First-principles data

When Mn migration by the interstitial mechanism in TaN (P-62m) is calculated with PBEsol on r2SCAN geometries (remark: not checked against measurements; a lower path may be missing), the energy barrier for migration parallel to [001] is 1.13 eV and the upper bound on the barrier to 3D long-range migration, E_m is 1.63 eV.

When W on a lattice site in diamond cubic silicon (Fd-3m) (charge state -1, 1 unpaired electron, free-carrier scattering neglected) is calculated with r2SCAN + T-matrix and Boltzmann transport (remark: this method missed its lab check on dopants that give free carriers; leaves out scattering by the defect's spin or reorientation; rough, as it's largely extrapolated to long waves; sensitive to a small gap between the defect's levels), the phonon thermal conductivity at room temperature and a defect density of 1 × 10²¹ cm⁻³ is 15.7 W/m-K.

When Hf substituting for Ta in amorphous Ta50Si20N30 (averaged over the different sites) is calculated with r²SCAN (remark: not checked against measurements; a learned potential made the glass), the formation energy of the substitutional atom, bulk Hf and Ta references is -0.75 eV.

When F on O's site next to Y on Zr's site in HfZrO4 (Pc) (polar orthorhombic phase, Hf and Zr in alternate (001) planes, charge -1, spin 1/2, on the O site with 1 Hf and 2 Zr at a mean 2.11 Å, about C1 symmetry, nucleus: Hf with 7 O at 2.06 to 2.23 Å, 3.39 Å from the atom with the most spin) is calculated with HSE06 (remark: hardly checked against measurements for such a metal; this charge is never the stable one; the isotropic part lacks core polarization), the isotropic hyperfine coupling constant of ¹⁷⁷Hf is 25.7 MHz and the axial part (A∥ − A_iso)/2 of the ¹⁷⁷Hf hyperfine tensor is -0.82 MHz.

When a pair made of N incorporated on the O sublattice and Ca incorporated on the Al sublattice in α-alumina (R-3c) (charge +1, spin 1/2, about C1 symmetry, nucleus: Ca with 5 O at 2.09 to 2.50 Å and 1 N at 2.40 Å, part of the defect, 2.4 Å from the atom with the most spin) is calculated with PBEsol on HSE06 geometries (remark: this charge is never the stable one), the ⁴³Ca nuclear quadrupole coupling constant is -5.90 MHz and the local spin population from Voronoi analysis is 0.001 electrons.

We ran HSE06 ΔSCF on r2SCAN+rVV10 geometries on a Ta atom (bonded to 5 N, and to O of the surface) of intact adsorbed Ta(NMe2)5 on bare monoclinic-phase ZrO2 (-111) substrate (0.75 nm⁻² coverage) (remark: its lab check passed, but had no case like this; partly dissociated, with a bond stretched by over 18%; its calibration, in a metal, may not carry over; less sure for a transition metal in a compound) and found that its binding energy E_b of the tantalum 4f7/2 level with respect to the vacuum level of the surface without adsorbates (calibrated to one measured line) is 30.22 eV.

We ran transition-state theory on rev-vdW-DF2//r2SCAN+rVV10 on the reaction SiH2Cl2(g) → SiH2Cl* + Cl* (dissociative adsorption) at the two atoms of one dimer (bare Ge and bare Ge) on H-terminated Ge0.875Sn0.125(001)-(2×1) apart from the reaction site, pseudomorphically strained to Ge (−1.9%) (lateral cell area of 2.56 nm²) (remark: r2SCAN+rVV10 missed its lab check on barriers; one random arrangement of the alloy) and found that its log10(rate/s⁻¹) per free site from the gas at 1 Torr, 300 °C is -0.8, its log10(rate/s⁻¹) per free site from the gas at 1 Torr, 400 °C is -0.5, its log10(rate/s⁻¹) per free site from the gas at 1 Torr, 500 °C is -0.2, its log10 of the rate constant in s⁻¹ from the adsorbed state at 300 °C is 6.8, its log10 of the rate constant in s⁻¹ from the adsorbed state at 400 °C is 7.5 and its log10 of the rate constant in s⁻¹ from the adsorbed state at 500 °C is 8.0.

When a single Nb adatom on Pt(100) is calculated with RPBE (remark: the same calculation in r2SCAN+rVV10 missed its lab check on barriers; the adatom is metastable, as it's lower once it enters or rearranges the surface), the activation energy for adatom hopping along the easiest direction is 1.751 eV and the activation barrier for atomic exchange between the adatom and the surface layer is 0.158 eV.

We ran HSE06 on r2SCAN+rVV10 geometries on barium and tungsten co-doped ZrO2, antipolar orthorhombic phase (Pbca), at 3.12% and 3.12% of cation sites, respectively (cell and ions relaxed to zero stress, single Zr30BaWO64 SQS cell) (remark: not checked against measurements) and found that its HOMO offset relative to the polar orthorhombic Pca2_1 phase, with levels aligned at the anions is 0.11 eV and its conduction band minimum relative to that of the polar Pca21 phase (aligned at the anions) is -0.05 eV.

We ran HSE06 ΔSCF on r2SCAN geometries on an In atom (neighbours O at 1.99, 2.03, 2.07 and 2.16 Å; nearest metal Zn at 3.16 Å; 2.38 Å from the defect) at an O vacancy (charge +2; the missing O was bonded to 3 In and 1 Ga; nearest metals In at 2.4 Å, In at 2.5 Å, Ga at 2.6 Å, In at 2.8 Å and Zn at 3.4 Å) in In-Ga-Zn oxide (amorphous, 5:1:6 metal atomic ratio) (remark: not checked against measurements; a learned potential made the glass; without the cell's charged background, about 0.2 eV higher per unit of positive charge) and found that its indium 3d core-level binding energy minus its mean value in the film without defects is 0.17 eV.

We ran r2SCAN-D4//ωB97X-D3(BJ) on the gas-phase dissociative ionization e⁻ + Ru(CO)4(py) → Ru(CO)3(py)⁺ + CO + 2 e⁻ (py: pyridine) (remark: not checked against measurements) and found that its thermochemical threshold E_th(0 K) is 7.98 eV.

When the gas-phase protolysis TaH2Cp2(OH) + H2O → TaHCp2(OH)2 + H2 is calculated with transition-state theory with Eckart tunneling on PBE0-D3(BJ)//ωB97X-D3(BJ) (remark: the same calculation in ωB97M-V missed its lab check on rates; part of the path wasn't followed, so the barrier may be higher), the common logarithm of the high-pressure limiting rate coefficient in cm³ molecule⁻¹ s⁻¹ at 100 °C is -26.0, the common logarithm of the high-pressure limiting rate coefficient in cm³ molecule⁻¹ s⁻¹ at 200 °C is -23.4, the common logarithm of the high-pressure limiting rate coefficient in cm³ molecule⁻¹ s⁻¹ at 300 °C is -21.6 and the common logarithm of the high-pressure limiting rate coefficient in cm³ molecule⁻¹ s⁻¹ at 400 °C is -20.3.